DFT results

C14H18Cl2CrN2 (P-1) by r2SCAN+rVV10 -> formation energy -0.2 eV atom⁻¹
AmLi₃O₄ (I4/mmm) by r2SCAN -> formation energy -2.4 eV atom⁻¹
In₄Na₂PdPt (Amm2) by r2SCAN -> formation energy -0.5 eV atom⁻¹
CrLi₄O₁₂Te₂V (P1) by r2SCAN -> formation energy -1.9 eV atom⁻¹
Cr2P5O15 (P2/c) by r2SCAN+U -> formation energy -2.4 eV atom⁻¹
C₁₀H₁₁ClO₃ (Cc) by r2SCAN+rVV10 -> formation energy -0.3 eV atom⁻¹
Br₂Cl₂Cs₂Pd (Cmmm) by r2SCAN+rVV10 -> formation energy -1.5 eV atom⁻¹
CoNi6Pd (P4/mmm) by r2SCAN -> formation energy 0.0 eV atom⁻¹
HfMn₅Ti₄ (P4/mmm) by r2SCAN -> formation energy -0.1 eV atom⁻¹
Pd₂Pt₃Ti₃ (Immm) by r2SCAN -> formation energy -0.9 eV atom⁻¹
NiRhSc₆ (I4/mmm) by r2SCAN -> formation energy -0.3 eV atom⁻¹
HfP₄Y₃ (Cmmm) by r2SCAN -> formation energy -1.8 eV atom⁻¹